Computed values

| Formula | Case | Theory | Remark | Result |
|---|---|---|---|---|
| Si(001)-(2×1):H at an in-plane strain of −1.5% | reaction H* + H* → H2(g) (recombinative desorption) at neighbouring atoms of two dimers in one row (Si-H and Si-H), 2.29 nm² cell | transition-state theory on RPBE//r2SCAN+rVV10 | r2SCAN+rVV10 missed its lab check on barriers | log10(k/s⁻¹) at 400 °C -1.5; log10(k/s⁻¹) at 600 °C 2.1; log10(k/s⁻¹) at 800 °C 4.4; log10(k/s⁻¹) at 1000 °C 6.0 |
| otherwise H-covered Si(001)-2×1 | reaction GeCl4(g) → GeCl3* + Cl* (dissociative adsorption; GeCl3 goes to the Ge atom and Cl to the Si atom) at the two atoms of one dimer (bare Si and bare Ge), 2.36 nm² cell | transition-state theory on HSE06-D3(BJ)//r2SCAN+rVV10 with a ωB97M-V cluster correction | r2SCAN+rVV10 missed its lab check on barriers | log10 of the rate constant in s⁻¹ from the adsorbed state at 800 °C 11.4; log10 of the rate constant in s⁻¹ from the adsorbed state at 1000 °C 11.6 |